Task: estimate the ωB97M-V/SMD//B3LYP-D4 with no outer waters result for the aqueous conversion of [TiO(C2H4NO2)(OH)3(H2O)]²⁻ (distorted octahedral, singlet, ligand bound by 1 amine N) to [TiO(C2H4NO2)(OH)3]²⁻ (trigonal bipyramidal, singlet, ligand bound by 1 amine N) (balanced by liquid water; ligand, in any protonation state: glycinate) (remark: not checked against measurements).
Answer: ΔG° at 25 °C -10.5 kJ/mol

Task: estimate the ωB97M-V/SMD//B3LYP-D4 with no outer waters result for the aqueous conversion of [TiF(OH)3(H2O)2] (distorted octahedral, singlet) to [TiF(OH)3] (tetrahedral, singlet) (balanced by liquid water) (remark: not checked against measurements).
Answer: ΔG° at 25 °C -4.5 kJ/mol

Q: What does ωB97M-V/SMD//B3LYP-D4 with no outer waters give for the aqueous conversion of [Co(C5H7O2)(H2O)4]⁺ (octahedral, quartet, ligand bound by 2 carbonyl O) to [Co(C5H7O2)(H2O)3]⁺ (trigonal bipyramidal, quartet, ligand bound by 2 carbonyl O) (balanced by liquid water; ligand, in any protonation state: acetylacetonate) (remark: not checked against measurements)?
A: The ΔG° at 25 °C is 12.4 kJ/mol.

Task: estimate the ωB97M-V/SMD//B3LYP-D4 with 12 explicit outer waters and a learned potential's vibrations result for the aqueous conversion of [Ru(CH3N5)2(OH)2(H2O)2]⁺ (octahedral, doublet, ligand bound by 2 ring N, protonated at ring N ×2) to [Ru(CH2N5)(CH3N5)(OH)(H2O)3]⁺ (octahedral, doublet, ligand bound by 2 ring N, protonated at ring N) (balanced by liquid water; ligand, in any protonation state: 5-aminotetrazolate) (remark: not checked against measurements; unsure by about 10 kJ/mol).
Answer: ΔG° at 25 °C 4.0 kJ/mol

Q: What does r2SCAN-D4/SMD//B3LYP-D4 with no outer waters give for the aqueous conversion of [CoF3(OH)(H2O)2]⁻ (octahedral, singlet) to [CoF3(OH)]⁻ (tetrahedral, quintet) (balanced by liquid water) (remark: not checked against measurements; a species may have a lower form)?
A: The ΔG° at 25 °C is -28.3 kJ/mol.

Task: estimate the ωB97M-V/SMD//B3LYP-D4 with no outer waters result for the aqueous conversion of [TeO2(OH)]⁻ (trigonal pyramidal, singlet) to [Te(OH)5]⁻ (square pyramidal, singlet) (balanced by liquid water) (remark: not checked against measurements).
Answer: ΔG° at 25 °C 41.3 kJ/mol

Task: estimate the ωB97M-V/SMD//B3LYP-D4 with 12 explicit outer waters and a learned potential's vibrations result for the aqueous conversion of [Mn(NH3)3(OH)(H2O)]⁺ (trigonal bipyramidal, sextet) to [Mn(NH3)3(OH)]⁺ (tetrahedral, sextet) (balanced by liquid water) (remark: not checked against measurements; unsure by about 10 kJ/mol).
Answer: ΔG° at 25 °C 25.0 kJ/mol

Q: What does r2SCAN-D4/SMD//B3LYP-D4 with no outer waters give for the aqueous conversion of [In(C9H6NO)(H2O)4]²⁺ (octahedral, singlet, ligand bound by 1 phenolic O and 1 ring N) to [In(C9H6NO)(H2O)5]²⁺ (pentagonal bipyramidal, singlet, ligand bound by 1 phenolic O and 1 ring N) (balanced by liquid water; ligand, in any protonation state: 8-hydroxyquinolinate) (remark: not checked against measurements; a structure keeps a stray imaginary mode)?
A: The ΔG° at 25 °C is 11.9 kJ/mol.